{"compound": "orthorhombic iron cobalt boride (Fe2CoB)", "space_group": "Pna21", "method": "PBE", "mean atomic volume [Å³/atom]": 10}
{"compound": "orthorhombic magnesium manganese sulfide (MgMnS2)", "space_group": "P2221", "method": "r2SCAN", "density ρ [g cm⁻³]": 3.40, "decomposition energy (negative if stable) [meV per atom]": 48, "E_coh [eV atom⁻¹]": 4.06}
{"compound": "tetragonal intermetallic Zr4Os3", "space_group": "I4/mmm", "system": "NM calculation", "method": "r2SCAN", "density ρ [g cm⁻³]": 12.21, "E_coh [eV atom⁻¹]": 7.26, "electronic DOS g(EF) [per eV per atom]": 0.48}
{"compound": "tetragonal europium iridium zinc antimonide (EuIrZn2Sb)", "space_group": "I4mm", "method": "r2SCAN", "magnetic moment per atom [μ_B/atom]": 0.0}
{"compound": "rhombohedral Th2AsCl2", "space_group": "R-3m", "method": "PBE", "magnetic moment per atom [μ_B/atom]": 0.0}
{"compound": "tetragonal K5AuO2I2", "space_group": "I4/mmm", "method": "r2SCAN", "formation energy [eV atom⁻¹]": -1.3}
{"compound": "chalcopyrite CuBS2", "method": "PBEsol, Reuss's bound at 300 K", "PBEsol Reuss bulk modulus KR at 300 K [GPa]": 123}
{"compound": "PbHfF6", "space_group": "Fm-3m", "method": "HSE06", "formation energy [eV atom⁻¹]": -3.4}
{"compound": "orthorhombic CdSeO3", "space_group": "Pnma", "method": "r2SCAN", "modulus of rigidity [GPa]": 32, "elastic modulus (E) [GPa]": 86}
{"compound": "tetragonal barium nickel oxide (BaNiO2)", "space_group": "I-42d", "method": "a test of r2SCAN+U's magnetic order (no splitting calculated)", "mean AM spin splitting at the HSE06 level [eV]": 0.000}
{"compound": "orthorhombic niobium technetium boride (NbTcB2)", "space_group": "Amm2", "method": "r2SCAN", "mean atomic volume [Å³/atom]": 11}
{"compound": "orthorhombic Pb(OH)2", "space_group": "Pna21", "system": "gap: HSE06, wavelength: 589, thickness: 500", "method": "an independent-particle absorption spectrum (r2SCAN+rVV10, shifted to HSE06's gap)", "Abbe coefficient": 23.4}